Calculated properties

Formula, Space group, System, Method, Result
TiTaSi2, R-3m, "ε_biax = -3% in the (0001) plane, all other strains zero", PET-OMat-S (machine-learned potential), E_strain 26.94 meV per atom; direction-averaged in-plane stress σ_ip (positive for tension) -9.266 GPa
Ge2STe, Cm, -1.2% uniaxial strain along [100], rev-vdW-DF2, "E_strain 0.380 meV per atom; σ (uniaxial, tension positive) -0.412 GPa"
SnSiO4, Cmmm, "+6.75% shear, axes [001] and [010]", rigid-ion Morse (force field), E_strain 6.203 meV per atom; shearing stress (τ) 3.257 GPa
ZnNa2Br4, Pnma, -0.75% (001) biaxial strain, PET-OMat-S (machine-learned potential), E_strain 0.237 meV per atom; direction-averaged in-plane stress σ_ip (positive for tension) -0.164 GPa
half-Heusler NiTiSi, -, uniaxial strain ε = +0.8% along [111], PET-MAD-S 1.6 (machine-learned potential), "E_strain 0.640 meV per atom; σ (uniaxial, tension positive) 1.927 GPa"
WCs4TeO6, P3, "+2.25% shear, axes [1-100] and [11-20]", DFT-LDA, E_strain 0.403 meV per atom; shearing stress (τ) 0.223 GPa
TiZrHfN3, P3m1, +0.5% (0001) biaxial strain, PET-OMat-S (machine-learned potential), E_strain 0.725 meV per atom; direction-averaged in-plane stress σ_ip (positive for tension) 2.075 GPa
LiSbS2, C2/c, +0.5% (100) biaxial strain, DFT (PBEsol), E_strain 0.191 meV per atom; direction-averaged in-plane stress σ_ip (positive for tension) 0.397 GPa
PdCoF4, Cmmm, +0.5% (001) biaxial strain, CHGNet 0.3.0 (machine-learned potential), E_strain 0.118 meV per atom; direction-averaged in-plane stress σ_ip (positive for tension) 0.318 GPa
zinc-blende HgSe, F-43m, +2.4% (111) biaxial strain, r2SCAN meta-GGA, E_strain 8.442 meV per atom; direction-averaged in-plane stress σ_ip (positive for tension) 1.905 GPa
AlInMgO4, R3m, "[1-100] axis strained by +2%, remaining dimensions unchanged", SevenNet-0 (machine-learned potential), "E_strain 3.225 meV per atom; σ (uniaxial, tension positive) 4.418 GPa"
Sn2Nb3Ta3, Pmm2, uniaxial strain ε = -1% along [100], PET-OMat-S (machine-learned potential), "E_strain 0.851 meV per atom; σ (uniaxial, tension positive) -1.473 GPa"
Ge3SiO8, P2/m, "ε_biax = +2% in the (100) plane, all other strains zero", PET-MAD-S 1.6+D3(BJ) (machine-learned potential), E_strain 13.76 meV per atom; direction-averaged in-plane stress σ_ip (positive for tension) 11.96 GPa
Cr4AlCuS8, F-43m, +1% (111) biaxial strain, PET-OMat-S (machine-learned potential), E_strain 1.706 meV per atom; direction-averaged in-plane stress σ_ip (positive for tension) 1.629 GPa
Zr2SrBaO6, P4/mmm, uniaxial strain ε = +1.6% along [001], DFT (PBEsol), "E_strain 3.144 meV per atom; σ (uniaxial, tension positive) 4.455 GPa"
Ge3Si, P-4m2, "+1.5% shear, axes [100] and [001]", GFN1-xTB (tight binding), E_strain 0.732 meV per atom; shearing stress (τ) 0.661 GPa